Calculated properties

We ran PBEsol on the band of the O-H stretch of weakly hydrogen-bonded OH bonded to Si (the lower in wavenumber of 2 such; 2 modes per cell) at the reacting site before the step O-SiMe3* + Sn(NMe2)4 → O-Sn(NMe2)3* + SiMe3(NMe2) (earlier: SiMe3(NMe2) binds at O-H and loses NMe2 as HNMe2) on α-cristobalite SiO2(101) with 4.9 single silanols per nm² (1.6 nm² cell) (remark: not checked against measurements) and found that its IR intensity per cell with the field normal to the surface is 26 km/mol.